DFT results

With r2SCAN+rVV10, we obtain for the gold indium telluride Au₂InTe₃ (Cc, no. 9) a theoretical density of 7.81 g/cm³, an energy above the convex hull of competing phases of 66 meV atom⁻¹, an E_coh per atom of 3.08 eV per atom and a density of states at the Fermi level of 0.39 per eV per atom. With r2SCAN, we obtain for Zr₉C₂N₄ (P3̄c1, no. 165) a theoretical density of 6.75 g/cm³, an energy above the convex hull of competing phases of 103 meV atom⁻¹, an E_coh per atom of 7.00 eV per atom and a density of states at the Fermi level of 0.72 per eV per atom. Calculations on the yttrium cobalt boride Y₃Co₁₃B₂ (P6/mmm, no. 191) with r2SCAN yield a theoretical density of 7.60 g/cm³, an energy above the convex hull of competing phases of 52 meV atom⁻¹, an E_coh per atom of 4.95 eV per atom and a density of states at the Fermi level of 0.91 per eV per atom. Calculations on double perovskite LiBa₂ReO₆ with r2SCAN+rVV10 yield a theoretical density of 7.10 g/cm³, an energy above the convex hull of competing phases of -99 meV atom⁻¹ and an E_coh per atom of 5.77 eV per atom. Calculations on BaPbTeO₆ (P312, no. 149) with r2SCAN yield a theoretical density of 6.29 g/cm³, an energy above the convex hull of competing phases of -27 meV atom⁻¹ and an E_coh per atom of 4.33 eV per atom. Calculations on phenacite-type Li₂MoO₄ with r2SCAN yield a theoretical density of 3.07 g/cm³, an energy above the convex hull of competing phases of -61 meV atom⁻¹ and an E_coh per atom of 5.20 eV per atom. As measured, it has a density of 3.03 g/cm³ (single crystal). Calculations on Tb(SH)S (P2₁/m, no. 11) with r2SCAN yield a theoretical density of 4.81 g/cm³ and an energy above the convex hull of competing phases of -1 meV atom⁻¹. Calculations on SnGeO₄ (I4̄, no. 82) with r2SCAN yield a theoretical density of 3.76 g/cm³, an energy above the convex hull of competing phases of 260 meV atom⁻¹ and an E_coh per atom of 4.67 eV per atom. With HSE06, we obtain for NdZnSbO (P4/nmm, no. 129) a theoretical density of 6.91 g/cm³ and an energy above the convex hull of competing phases of -54 meV atom⁻¹. Calculations on Li₂AgAl intermetallic (F4̄3m, no. 216) with r2SCAN yield a theoretical density of 4.00 g/cm³, an energy above the convex hull of competing phases of -11 meV atom⁻¹, an E_coh per atom of 2.63 eV per atom and a density of states at the Fermi level of 0.31 per eV per atom. With r2SCAN, we obtain for Sr₂Ni₃ intermetallic (Cmce, no. 64) a theoretical density of 5.82 g/cm³, an energy above the convex hull of competing phases of 92 meV atom⁻¹, an E_coh per atom of 3.47 eV per atom and a density of states at the Fermi level of 0.51 per eV per atom. With r2SCAN, we obtain for Ta3NbW (C2/m) a theoretical density of 15.55 g/cm³, an energy above the convex hull of competing phases of 16 meV atom⁻¹, an E_coh per atom of 7.69 eV per atom and a density of states at the Fermi level of 1.07 per eV per atom. With r2SCAN, we obtain for PdAu₂ intermetallic (C2/m, no. 12) a theoretical density of 16.59 g/cm³, an energy above the convex hull of competing phases of 6 meV atom⁻¹ and a density of states at the Fermi level of 0.32 per eV per atom. Calculations on the aluminum hafnium oxide Al₂HfO₅ (Cmcm, no. 63) with r2SCAN yield a theoretical density of 5.87 g/cm³, an energy above the convex hull of competing phases of 96 meV atom⁻¹ and an E_coh per atom of 6.87 eV per atom. Calculations on Cu₂CdSiTeSe₃ (Cm, no. 8) with r2SCAN yield a theoretical density of 5.53 g/cm³, an energy above the convex hull of competing phases of 21 meV atom⁻¹ and an E_coh per atom of 3.32 eV per atom. With r2SCAN, we obtain for CaAl9HfO15(BO3) (P63/m) a theoretical density of 4.54 g/cm³, an energy above the convex hull of competing phases of -11 meV atom⁻¹ and an E_coh per atom of 6.60 eV per atom. With r2SCAN, we obtain for the sodium zinc phosphide NaZnP (P4/nmm, no. 129) a theoretical density of 3.57 g/cm³, an energy above the convex hull of competing phases of 21 meV atom⁻¹ and an E_coh per atom of 2.52 eV per atom. With r2SCAN+rVV10, we obtain for the magnesium indium telluride MgIn₂Te₄ (I4̄, no. 82) a theoretical density of 5.14 g/cm³, an energy above the convex hull of competing phases of -11 meV atom⁻¹ and an E_coh per atom of 3.03 eV per atom. In the lab, MgIn2Te4 (β-Cu2HgI4 type, I-42m) shows a density of 5.39 g/cm³. With r2SCAN+rVV10, we obtain for the manganese nickel arsenide MnNi₆As (P4/mmm, no. 123) a theoretical density of 9.02 g/cm³, an energy above the convex hull of competing phases of 28 meV atom⁻¹, an E_coh per atom of 4.67 eV per atom and a density of states at the Fermi level of 0.55 per eV per atom. Calculations on wurtz-stannite Li₂CdSnS₄ with r2SCAN yield a theoretical density of 3.40 g/cm³, an energy above the convex hull of competing phases of -10 meV atom⁻¹ and an E_coh per atom of 3.41 eV per atom. Calculations on LiSbO3 (Pnna) with r2SCAN yield a theoretical density of 5.42 g/cm³, an energy above the convex hull of competing phases of -51 meV atom⁻¹ and an E_coh per atom of 4.38 eV per atom. Calculations on WZnAl₂ intermetallic (I4̄m2, no. 119) with r2SCAN yield a theoretical density of 8.68 g/cm³, an energy above the convex hull of competing phases of 34 meV atom⁻¹, an E_coh per atom of 4.28 eV per atom and a density of states at the Fermi level of 0.10 per eV per atom. With r2SCAN, we obtain for NbMnCo4 (F-43m) a theoretical density of 8.57 g/cm³, an energy above the convex hull of competing phases of 21 meV atom⁻¹, an E_coh per atom of 4.89 eV per atom and a density of states at the Fermi level of 0.86 per eV per atom. Calculations on Ti4MnRu3 (P4/mmm) with r2SCAN yield a theoretical density of 7.94 g/cm³, an energy above the convex hull of competing phases of 5 meV atom⁻¹, an E_coh per atom of 5.77 eV per atom and a density of states at the Fermi level of 0.33 per eV per atom. Calculations on Tl2B12H12 (Fm-3) with r2SCAN+rVV10 yield a theoretical density of 3.10 g/cm³, an energy above the convex hull of competing phases of -138 meV atom⁻¹ and an E_coh per atom of 4.39 eV per atom. Calculations on the cobalt phosphide Co₂P (Pnma, no. 62) with r2SCAN yield a theoretical density of 7.75 g/cm³, an energy above the convex hull of competing phases of 50 meV atom⁻¹, an E_coh per atom of 4.69 eV per atom and a density of states at the Fermi level of 0.25 per eV per atom. In experiments on it, the density is 7.55 g/cm³ (X-ray). Calculations on the magnesium platinum fluoride MgPtF₆ (R3̄, no. 148) with r2SCAN yield a theoretical density of 5.65 g/cm³, an energy above the convex hull of competing phases of -85 meV atom⁻¹ and an E_coh per atom of 4.01 eV per atom. Calculations on tetragonal SrWO₄ with r2SCAN yield a theoretical density of 6.33 g/cm³, an energy above the convex hull of competing phases of -118 meV atom⁻¹ and an E_coh per atom of 6.39 eV per atom. As measured, SrWO4 (I41/a) has a density of 6.372 g/cm³ (tetragonal, X-ray). With r2SCAN, we obtain for the calcium palladium germanide CaPdGe₂ (Cmcm, no. 63) a theoretical density of 6.00 g/cm³, an energy above the convex hull of competing phases of 33 meV atom⁻¹, an E_coh per atom of 4.13 eV per atom and a density of states at the Fermi level of 0.35 per eV per atom. With r2SCAN, we obtain for bcc Fe (Im3̄m, no. 229) a theoretical density of 7.90 g/cm³, an energy above the convex hull of competing phases of 0 meV atom⁻¹, an E_coh per atom of 4.66 eV per atom and a density of states at the Fermi level of 0.73 per eV per atom. In the lab, it shows a density of 7.86 g/cm³ (pure) and a cohesive energy of 4.29 eV per atom (298 K). Calculations on β-BiFeO₃ (Pnma, no. 62) with r2SCAN+U yield a theoretical density of 8.64 g/cm³ and an energy above the convex hull of competing phases of 23 meV atom⁻¹. Measurements on BiFeO3 (R3c) find a density of 8.31 g/cm³ (polycrystal, pycnometer). With r2SCAN+rVV10, we obtain for the calcium bismuth oxide Ca₄Bi₆O₁₃ (Amm2, no. 38) a theoretical density of 7.33 g/cm³, an energy above the convex hull of competing phases of -3 meV atom⁻¹ and an E_coh per atom of 4.70 eV per atom.